First-principles data

IrRh4V (Cmmm) by DFT-r2SCAN (remark: metallic, and in good metals electrons carry most of the heat) -> bulk modulus divided by modulus of rigidity 1.72, vl 6.21 km s⁻¹, sound velocity vT (shear mode) 3.55 km s⁻¹, average speed of sound 3.95 km s⁻¹, Debye temperature TD 492 K, κL,min 1.3 W/m·K
Ca2Pt4Ga3As (P-4m2) by DFT-r2SCAN (remark: metallic, and in good metals electrons carry most of the heat) -> bulk modulus divided by modulus of rigidity 3.85, vl 3.97 km s⁻¹, sound velocity vT (shear mode) 1.74 km s⁻¹, average speed of sound 1.97 km s⁻¹, Debye temperature TD 221 K, κL,min 0.59 W/m·K
RuFe3Sc2 (R-3m) by DFT-r2SCAN (remark: metallic, and in good metals electrons carry most of the heat) -> bulk modulus divided by modulus of rigidity 1.95, vl 5.86 km s⁻¹, sound velocity vT (shear mode) 3.23 km s⁻¹, average speed of sound 3.60 km s⁻¹, Debye temperature TD 433 K, κL,min 1.1 W/m·K
CuPtFe (Imm2) by DFT-r2SCAN (remark: metallic, and in good metals electrons carry most of the heat) -> bulk modulus divided by modulus of rigidity 2.65, vl 4.75 km s⁻¹, sound velocity vT (shear mode) 2.38 km s⁻¹, average speed of sound 2.67 km s⁻¹, Debye temperature TD 337 K, κL,min 0.95 W/m·K
MoSb4O12 (I4/mmm) by r2SCAN+U -> bulk modulus divided by modulus of rigidity 1.45, vl 7.36 km s⁻¹, sound velocity vT (shear mode) 4.41 km s⁻¹, average speed of sound 4.88 km s⁻¹, Debye temperature TD 625 K, κL,min 1.7 W/m·K
CdHgS2 (Pna21) by r2SCAN+rVV10 -> bulk modulus divided by modulus of rigidity 4.29, vl 3.63 km s⁻¹, sound velocity vT (shear mode) 1.53 km s⁻¹, average speed of sound 1.73 km s⁻¹, Debye temperature TD 175 K, κL,min 0.43 W/m·K
CuBa2O2F (R-3m) by DFT-r2SCAN -> bulk modulus divided by modulus of rigidity 3.54, vl 3.69 km s⁻¹, sound velocity vT (shear mode) 1.67 km s⁻¹, average speed of sound 1.88 km s⁻¹, Debye temperature TD 202 K, κL,min 0.51 W/m·K
Mo2AlCsO8 (P-3m1) by DFT-r2SCAN -> bulk modulus divided by modulus of rigidity 1.40, vl 4.43 km s⁻¹, sound velocity vT (shear mode) 2.68 km s⁻¹, average speed of sound 2.96 km s⁻¹, Debye temperature TD 335 K, κL,min 0.79 W/m·K
vuagnatite (CaAlSiO5H) by DFT-r2SCAN -> bulk modulus divided by modulus of rigidity 1.57, vl 8.88 km s⁻¹, sound velocity vT (shear mode) 5.21 km s⁻¹, average speed of sound 5.77 km s⁻¹, Debye temperature TD 812 K, κL,min 2.4 W/m·K
ZrNi3Si2 (C2/m) by DFT-r2SCAN (remark: metallic, and in good metals electrons carry most of the heat) -> bulk modulus divided by modulus of rigidity 2.16, vl 6.71 km s⁻¹, sound velocity vT (shear mode) 3.59 km s⁻¹, average speed of sound 4.01 km s⁻¹, Debye temperature TD 508 K, κL,min 1.4 W/m·K
PtRuFeTa (Pmmm) by DFT-r2SCAN (remark: metallic, and in good metals electrons carry most of the heat) -> bulk modulus divided by modulus of rigidity 2.12, vl 5.17 km s⁻¹, sound velocity vT (shear mode) 2.78 km s⁻¹, average speed of sound 3.11 km s⁻¹, Debye temperature TD 379 K, κL,min 1.0 W/m·K
ZnPd2MgSc4 (R-3m) by DFT-r2SCAN (remark: metallic, and in good metals electrons carry most of the heat) -> bulk modulus divided by modulus of rigidity 2.78, vl 5.02 km s⁻¹, sound velocity vT (shear mode) 2.48 km s⁻¹, average speed of sound 2.78 km s⁻¹, Debye temperature TD 310 K, κL,min 0.78 W/m·K
Al4Ni3 (Ia-3d) by DFT-r2SCAN (remark: metallic, and in good metals electrons carry most of the heat) -> bulk modulus divided by modulus of rigidity 1.53, vl 7.45 km s⁻¹, sound velocity vT (shear mode) 4.40 km s⁻¹, average speed of sound 4.88 km s⁻¹, Debye temperature TD 618 K, κL,min 1.6 W/m·K
Zr3Ge (P42/n) by DFT-r2SCAN (remark: metallic, and in good metals electrons carry most of the heat) -> bulk modulus divided by modulus of rigidity 2.03, vl 5.30 km s⁻¹, sound velocity vT (shear mode) 2.89 km s⁻¹, average speed of sound 3.23 km s⁻¹, Debye temperature TD 348 K, κL,min 0.81 W/m·K
InZr4SbN2 (P-6m2) by DFT-r2SCAN (remark: metallic, and in good metals electrons carry most of the heat) -> bulk modulus divided by modulus of rigidity 2.26, vl 5.50 km s⁻¹, sound velocity vT (shear mode) 2.90 km s⁻¹, average speed of sound 3.24 km s⁻¹, Debye temperature TD 372 K, κL,min 0.93 W/m·K
CaGeP (P4/nmm) by DFT-r2SCAN (remark: metallic, and in good metals electrons carry most of the heat) -> bulk modulus divided by modulus of rigidity 2.09, vl 4.99 km s⁻¹, sound velocity vT (shear mode) 2.70 km s⁻¹, average speed of sound 3.01 km s⁻¹, Debye temperature TD 316 K, κL,min 0.72 W/m·K